First-principles data

crystal  case  theory  remark  removal energy (at the easiest site found, with any ligands taken from the surface) [eV]
mono-H-terminated Si(100)-(2×1) (one H bonded to each dimer atom) following adsorption of 0.8 HF per nm²  removal of one surface atom as SiHF(g), 1.18 nm² cell  HSE06//r2SCAN+rVV10  not checked against measurements; a rebuilt layer, which a real surface needn't reach; an upper bound  4.05